Calculated properties

Formula; Symmetry; Case; Method; Remark; Result
SnGeSiN4; Pm; neutral Ge-on-Si antisite (site 1 of 2), 28-atom cell, from the pure elements; r2SCAN; -; formation energy E_f 2.45 eV
trigonal Se2TaTe2W; P3m1; -; rev-vdW-DF2; -; D(E) averaged from about 0.4 eV below to about 0.4 eV above E_F 0.428 states/eV per atom
trigonal CGeSi2; P3m1; (11-20) surface, film thickness 6.8 Å; LDA; -; E_vac − E_CBM 4.56 eV
tetragonal rubidium potassium gold oxide RbK2AuO; P4/mmm; -; MACE-MPA-0 (machine-learned potential); -; average volume per atom 30.9 Å3/atom
MoGeSi; I4mm; (110) surface, 7.0 Å film; PBE; -; work function Φ 4.22 eV
Pt; Fm-3m; neutral H interstitial, 27-atom cell, from the pure elements; r2SCAN; -; formation energy E_f 0.72 eV
CoPtAl2; Pmc21; -; r2SCAN; doubtful: it includes the strain energy of another functional's geometry; ΔH_f -0.59 eV/atom
K2PtH4; I4/mmm; -; PET-OMat-S (machine-learned potential); -; ΔH_f -0.43 eV/atom